First-principles data

At the r2SCAN+rVV10 level, tetragonal K$_{4}$InI$_{5}$ [I4/mmm, #139] shows an electron DOS effective mass of 1.1 mₑ, a N$_{c}$ at 300 K of 2.9e+19 cm⁻³, an energy separation to the next conduction band of 0.86 eV, an effective hole mass of 0.41 mₑ, a hole DOS mass m$_{dh}$ of 1.2 mₑ and a N$_{v}$ at 300 K of 3.3e+19 cm⁻³.

According to r2SCAN, Bi4V2O11 [P1] has an electron DOS effective mass of 7.5 mₑ, a N$_{c}$ at 300 K of 5.1e+20 cm⁻³, an energy separation to the next conduction band of 0.05 eV, an effective hole mass of 5.6 mₑ, a hole DOS mass m$_{dh}$ of 5.6 mₑ and a N$_{v}$ at 300 K of 3.4e+20 cm⁻³.

At the r2SCAN+U level, NaCoS2O8 [C2/m] shows an electron DOS effective mass of 7.7 mₑ, a N$_{c}$ at 300 K of 5.4e+20 cm⁻³, a CB1–CB2 separation within the CBM spin channel of 0.51 eV, an effective hole mass of 3.7 mₑ, a hole DOS mass m$_{dh}$ of 5.3 mₑ and a N$_{v}$ at 300 K of 3.1e+20 cm⁻³.

At the r2SCAN+rVV10 level, Ra3Zr2S7 [I4/mmm] shows an electron DOS effective mass of 0.77 mₑ, a N$_{c}$ at 300 K of 1.7e+19 cm⁻³, an energy separation to the next conduction band of 0.05 eV, an effective hole mass of 1.6 mₑ, a hole DOS mass m$_{dh}$ of 2.5 mₑ and a N$_{v}$ at 300 K of 9.9e+19 cm⁻³.

At the r2SCAN+U level, trigonal ZnNiCoF$_{6}$ [P$\bar{3}$1c, #163] shows an electron DOS effective mass of 2.9 mₑ, a N$_{c}$ at 300 K of 1.3e+20 cm⁻³, a CB1–CB2 separation within the CBM spin channel of 0.00 eV, an exchange splitting between the conduction band minima of the two spin channels of 0.01 eV, an effective hole mass of 18 mₑ and a hole DOS mass m$_{dh}$ of 14 mₑ.

At the r2SCAN+rVV10 level, orthorhombic Ba$_{2}$CeInS$_{5}$ [Cmc2$_{1}$, #36] shows an electron DOS effective mass of 0.41 mₑ, a N$_{c}$ at 300 K of 6.7e+18 cm⁻³, a CB1–CB2 separation within the CBM spin channel of 0.49 eV, a hole DOS mass m$_{dh}$ of 23 mₑ, a N$_{v}$ at 300 K of 2.8e+21 cm⁻³ and a ΔE to next VB (same spin) of 0.00 eV.

At the r2SCAN level, trigonal AgAsF$_{6}$ [P$\bar{3}$1c, #163] shows an electron DOS effective mass of 0.62 mₑ, a N$_{c}$ at 300 K of 1.2e+19 cm⁻³, an energy separation to the next conduction band of 1.26 eV, an effective hole mass of 27 mₑ, a hole DOS mass m$_{dh}$ of 38 mₑ and a N$_{v}$ at 300 K of 5.9e+21 cm⁻³.

At the r2SCAN level, Cd2ZnS3 [Imm2] shows an electron DOS effective mass of 0.17 mₑ, a N$_{c}$ at 300 K of 1.8e+18 cm⁻³, an energy separation to the next conduction band of 2.58 eV, an effective hole mass of 0.80 mₑ, a hole DOS mass m$_{dh}$ of 1.2 mₑ and a N$_{v}$ at 300 K of 3.4e+19 cm⁻³.